Simulation summary

Task: estimate the r2SCAN meta-GGA result for WNi3Rh2 (Cmmm, no. 65).
Answer: calculated energy gap 0.00 eV